DFT results

| crystal | case | functional | result |
|---|---|---|---|
| first transition state in the aqueous cleavage of the Ta-N bond of TaO(OH)2-NHTaO(OH)2 (a cluster model of the oxidised surface of a nitride of Ta) by HF | 3 further explicit waters, etchant at 1 mol/L, a path on which the metal first binds the new group; at this point: Ta-F forms and H transfer | ωB97M-V/SMD//B3LYP-D4 | Ta(central)–N(leaving) Wiberg index 0.86; IAO charge on the central Ta atom 1.93 e; IAO partial charge of the leaving nitrogen atom -1.04 e; Wiberg bond order of the Ta–F bond being formed 0.09 |
| the intermediate in the aqueous cleavage of the Ta-N bond of TaO(OH)2-NHTaO(OH)2 (a cluster model of the oxidised surface of a nitride of Ta) by HO2⁻ (keeping its O-O bond) | 3 further explicit waters, etchant at 1 mol/L, a path on which the metal first binds the new group; at this point: with the bond whole and a new group other than water on the metal | ωB97M-V/SMD//B3LYP-D4 | Ta(central)–N(leaving) Wiberg index 0.41; IAO charge on the central Ta atom 1.96 e; IAO partial charge of the leaving nitrogen atom -0.97 e |